Simulation summary

## rutile MoO<sub>2</sub> (space group P4<sub>2</sub>/mnm, no. 136)
r2SCAN results
total magnetic moment per atom: 0.67 μB per atom

## MnMgSi (space group P4/nmm, no. 129)
MACE-MPA-0 (machine-learned potential) results
incompressibility: 82 GPa

## AlPtCa (space group P4/nmm, no. 129), (100) surface plane, 8.4 Å slab
AM05 results
N(E) within ~0.2 eV of E<sub>F</sub>: 0.458 states/eV per atom

## SnAu2SbBi2 (space group Cm)
optB88-vdW results
N(E) within ~0.4 eV of E<sub>F</sub>: 0.365 states/eV per atom

## ZnHgSeTe (space group P3m1, no. 156), neutral Te self-interstitial, 32-atom supercell, elemental reference states
AM05 results
remark: doubtful: it includes the strain energy of another functional's geometry
E<sub>form</sub>: 2.78 eV

## Zr2N2O (space group I4/mmm), (100) surface, 12.0 Å film
PBEsol results
ionization potential: 4.77 eV

## TiVGe (space group I4/mmm)
PET-OMat-S (machine-learned potential) results
lowest zone-center optical phonon frequency (negative if imaginary): 120.1 1/cm

## Ag<sub>2</sub>Pt<sub>3</sub>W (space group P4/mmm, no. 123)
LDA results
N(E) within ~0.4 eV of E<sub>F</sub>: 0.629 states/eV per atom